crystal	symmetry	method	heat of formation [eV per atom]
Ir2V	I41/amd	MACE-MPA-0 (machine-learned potential)	-0.48